{"compound": "one Cl2 molecule on free-standing monolayer h-BN with a ten-atom hole (two fused rings) whose 8 rim atoms each carry one H", "system": "the relaxed defect's two sides differ, and one is called the upper", "method": "transition-state theory on rev-vdW-DF2 on r²SCAN+rVV10 geometries", "remark": "not checked against measurements; the molecule can also react with the sheet; rough, by a factor of ten or more; no tunnelling", "log10 of the through-sheet barrier-crossing rate (s⁻¹ per pore, from the gas phase at 1 bar, 25 °C)": 3.3, "log10 of the through-sheet barrier-crossing rate (s⁻¹ per pore, from the gas phase at 1 bar, 400 °C)": 4.5}
{"compound": "TiSi", "space_group": "Pnma", "system": "C bound to the Ti vacancy, C coordination: 2 Si + 3 Ti, vacancy E_f included, C ref.: CH4 with H2 evolved, Ti ref.: pure element", "method": "RPBE on rescaled r²SCAN geometries", "remark": "not checked against measurements", "E_sol (no ZPE) [eV]": 5.69, "ZPE-corrected solution energy (ZPE from r2SCAN) [eV]": 5.15}
{"compound": "the gas-phase reaction SnCl2(PMe3) → SnCl2 + PMe3", "method": "a collision-limit estimate on PBE0-D3(BJ)", "remark": "not checked against measurements", "log10 of the upper limit to the high-pressure-limit rate constant (s⁻¹) at 200 °C": 5.2, "log10 of the upper limit to the high-pressure-limit rate constant (s⁻¹) at 300 °C": 7.5, "log10 of the upper limit to the high-pressure-limit rate constant (s⁻¹) at 400 °C": 9.0}
{"compound": "Mo", "space_group": "Im-3m", "system": "fully relaxed (123)[-1-11] shear deformation", "method": "DFT (r2SCAN)", "frequency of the softest non-translational phonon mode in a small supercell under 17.5% shear strain (negative values denote imaginary modes) [THz]": 2.55}
{"compound": "cleavage of iodine from surface-bound SiBr2I2, with SiBr2I and I both staying adsorbed, on NbSi2(10-12) terminated by silicon", "method": "harmonic transition-state theory on RPBE//rev-vdW-DF2", "remark": "the reactant is unbound in this method, so this means little", "log10 of the forward rate constant in s⁻¹ at 200 °C": 12.4, "log10 of the forward rate constant in s⁻¹ at 300 °C": 12.5, "log10 of the forward rate constant in s⁻¹ at 400 °C": 12.5}
{"compound": "MoSi2", "space_group": "I4/mmm", "system": "Al hopping between interstitial positions", "method": "RPBE on r²SCAN geometries", "remark": "not checked against measurements; may not be converged with the cell's size", "formation energy of the highest transition state for Al migration, referenced to bulk Al [eV]": 5.75}
{"compound": "amorphous SiO2 with 4.1 OH/nm²", "system": "phenylphosphonic acid adsorbed, 1.45 nm² supercell", "method": "ωB97M-V//r²SCAN+rVV10", "remark": "not checked against measurements; one patch of a glass that a learned potential made; the slab has a lower form", "energy of molecular adsorption, with negative values meaning bound [eV]": -1.70}
{"compound": "a-In-Ga-O (cation ratio In:Ga = 3:1)", "system": "O atom (bonded to 4 In; 3.78 Å from the defect) at an O vacancy (charge +2; the missing O was bonded to 2 In and 1 Ga; nearest metals In at 2.1 Å, Ga at 2.4 Å, In at 2.8 Å, In at 3.1 Å and In at 3.5 Å)", "method": "LAK on r²SCAN geometries", "remark": "such values missed their lab check; a learned potential made the glass; includes a lasting rearrangement of the glass", "¹⁷O C_Q [MHz]": -2.71}
{"compound": "freestanding (111)-oriented monoclinic Hf0.5Zr0.5O2 (P21/c) thin film with a thickness of 5 cation layers", "system": "Hf and Zr ordered in alternating planes, 4 × (O → NH) per face per 49 Å² surface cell", "method": "r²SCAN+rVV10", "remark": "not checked against measurements; sensitive to the arrangement of H", "unsigned vacuum potential jump ΔV_vac between opposite faces [eV]": 0.03, "ionization energy shift with respect to the bare film (referenced to the bulk band edge, average of both faces) [eV]": -1.63}
{"compound": "cluster of 2 molybdenum atoms on an octahedrally coordinated (1T) PtSe2 monolayer", "system": "most stable structure that is 3D or stands on the surface", "method": "r²SCAN+rVV10", "d_min(Mo-Mo) in the cluster [Å]": 2.04, "shortest distance to a surface Se atom [Å]": 2.66, "Q_Bader of the cluster [e]": 0.69, "Σm_Hirshfeld over the cluster atoms (spin only) [μ_B]": 1.4, "adhesion energy relative to the free cluster frozen in its supported geometry (positive = bound) [eV]": 1.74}
{"compound": "bixbyite Y2O3", "system": "Ru in an interstitial position", "method": "DD-RSH-CAM", "remark": "a lower state may be missing; this method missed its lab check on levels", "emission linewidth at room temperature for electron capture by the +3 charge state [eV]": 0.65}
{"compound": "GeO2/Ge(001) structure after nitridation", "system": "Ge atom (bonded to 4 O at 1.75 to 1.76 Å; 4.2 Å into the amorphous GeO2 from the interface) in a stack", "method": "r²SCAN ΔSCF on HSE06 geometries", "remark": "atoms' shifts narrowly missed their lab check; one small model of the interface; a final state kept from drawing electrons into an empty level; includes this model's interface dipole", "Ge 2p CLS vs. mean BE inside the Ge [eV]": 2.45}
{"compound": "amorphous In-Ga-Zn oxide (In:Ga:Zn = 2:1:1)", "system": "O atom (of a hydroxyl; neighbours Ga at 1.89 Å (which has 4 O), Zn at 2.04 Å (5 O); H at 1.005 Å; 1.0 Å from the defect) at interstitial H (charge +1; as a hydroxyl; nearest metals Zn at 2.3 Å, Ga at 2.4 Å, Zn at 2.9 Å, Zn at 3.0 Å and In at 3.0 Å), 1 eV broadening, energy scale calibrated to ZnO's measured peak", "method": "r²SCAN with a full core hole", "remark": "such values missed their lab check; a learned potential made the glass; the structure isn't a minimum in HSE06", "leading-edge position of the O K-edge XAS at σ_abs = 0.25 Mb [eV]": 533.54, "O K-edge XAS centroid (528–548 eV) [eV]": 539.66, "O K-edge XAS peak position (1st of 4 peaks) [eV]": 535.6, "O K-edge photoabsorption peak location (no. 2 of 4) [eV]": 538.4, "O K-edge absorption peak energy (3rd of 4 peaks) [eV]": 540.0, "energy of the 4th of 4 peaks in the oxygen K-edge X-ray absorption spectrum [eV]": 546.5}
{"compound": "anatase TiO2:Al,Sb (1 Al and 1 Sb at Ti sites, 16-formula-unit cell)", "system": "lowest arrangement found, stress-free, space group Pmm2, the ideal anatase cell's axes a ≤ b, single domain at 0 K and fixed strain", "method": "DFT-PBEsol", "remark": "the same calculation in r2SCAN+rVV10 missed its lab check", "mean zero-frequency dielectric permittivity ε(0)": 41.3, "static dielectric constant ε0 in the a direction": 48.3, "static relative permittivity along the b axis": 51.6, "c-axis static κ": 24.1}
{"compound": "a-In-Zn-O (cation ratio In:Zn = 1:3)", "system": "Zn atom (bonded to 4 O; 3.57 Å from the defect) at an O vacancy (charge +2; the missing O was bonded to 4 Zn; nearest metals Zn at 2.4 Å, Zn at 2.5 Å, Zn at 2.6 Å, Zn at 2.6 Å and Zn at 3.3 Å)", "method": "DFT (r2SCAN)", "remark": "not checked against measurements; a learned potential made the glass; includes a lasting rearrangement of the glass; without the cell's charged background, about 0.2 eV higher per unit of positive charge; with the core hole its sign may differ", "initial-state ΔBE(Zn 1s) vs. the Zn mean in the defect-free film [eV]": -0.46, "initial-state zinc 1s core-electron binding energy minus that of the same atom without the defect [eV]": -0.43}
{"compound": "a-InGaZnO (In:Ga:Zn = 3:1:2)", "system": "In atom (bonded to 5 O; 2.85 Å from the defect) at interstitial H (charge +1; as a hydroxyl; nearest metals Zn at 2.3 Å, Zn at 2.4 Å, In at 2.6 Å, In at 2.6 Å and In at 2.8 Å)", "method": "DFT (r2SCAN)", "remark": "such values missed their lab check, which had only other elements; a learned potential made the glass", "nuclear quadrupole interaction constant C_Q(¹¹⁵In) [MHz]": 208, "EFG asymmetry parameter η": 0.57}
{"compound": "Sb6 cluster on defective freestanding 1L-MoS2, with 1 of every 16 top-face S atoms missing", "system": "lowest total energy among the structures sampled, no cluster-surface reaction", "method": "DFT-PBEsol", "remark": "the same calculation in r2SCAN+rVV10 missed its lab check; each separated part has a vacancy of its own", "Eb = [n E_adatom/slab − E_cluster/slab − (n − 1) E_slab]/n [eV]": -0.70, "E_detach (one atom to an isolated adatom) [eV]": -0.64, "E_frag (4 + 2 atoms, fragments adsorbed) [eV]": 0.66, "E_frag (3 + 3 atoms, fragments adsorbed) [eV]": 1.29}
{"compound": "Ta at the (10-12)[1-210] symmetric tilt grain boundary in hcp Ru", "system": "substituting for Ru 3.4 Å from the boundary plane, one solute atom per 0.69 nm²", "method": "DFT (r2SCAN)", "remark": "this method missed its lab check", "energy of the segregated solute minus that of the solute on a substitutional site in bulk Ru [eV]": -0.14}
{"compound": "Si(100)-(2×1):H with one H bonded to each Si of every dimer", "system": "band of the umbrella of CH3 bonded to Si (3 modes per cell) at the reacting site after the step Si-H* + SiMe3(NMe2) → Si-SiMe3* + HNMe2, cell area 1.2 nm²", "method": "r²SCAN+rVV10", "remark": "the product may have lower forms", "lowest harmonic frequency in the band [1/cm]": 1253, "highest harmonic normal-mode frequency within the band [1/cm]": 1266}
{"compound": "polar orthorhombic Hf0.5Zr0.5O2 (space group 29) with a cation-site Si fraction of 9.38%", "system": "fully relaxed, single Zr15Hf14Si3O64 SQS", "method": "r²SCAN+rVV10", "remark": "not checked against measurements", "computed band-gap energy (counting any defect levels) [eV]": 4.37}
{"compound": "polar orthorhombic (Pca21) ZrO2 with Ba on 3.12% of the cation sites and compensating vacancies on 1.56% of the O sites", "system": "(111) film at +3% biaxial strain, one quasi-random Zr31BaO63 cell, uniform polarization reversal with oxygen crossing the cation planes, through Pbcm", "method": "r²SCAN+rVV10", "mean anion shift relative to the cation sublattice [Å]": 0.803, "effective anion charge averaged over the switching path [e]": -2.03}
{"compound": "gaseous BEtCl2⁻", "system": "doublet, anion of: dichloro(ethyl)borane", "method": "ωB97X-D3(BJ)", "remark": "the ion is at best metastable", "zero-point energy correction [eV]": 1.926}
{"compound": "gas-phase dissociation SnCl3(NEt2) → SnCl3 + NEt2", "method": "ωB97M-V//ωB97X-D3(BJ)", "remark": "not checked against measurements", "BDE at 0 K [eV]": 2.53}
{"compound": "Hf0.5Zr0.5O2 (polar orthorhombic Pca2₁) doped with Gd on 6.25% of the cation sublattice and charge-balanced by vacancies on 1.56% of O sites", "system": "film orientation (001), -1% biaxial strain, single quasi-random Hf15Zr15Gd2O63 supercell, lowest unconstrained path located for switching 32 formula units", "method": "HSE06 on r²SCAN+rVV10 geometries", "remark": "not checked against measurements", "energy barrier for polarization reversal [meV per formula unit]": 33.2}